ordered Zn$_{0.75}$Hg$_{0.25}$Se [R3m] by GGA-PBEsol -> calculated min. direct gap 0.155 eV
fluorite-type Al$_{2}$Cu [Fm-3m], (001) biaxial strain, ε = -1% by r²SCAN -> wavenumber of the lowest-lying optical phonon at the Brillouin zone centre (negative if imaginary) 273.5 1/cm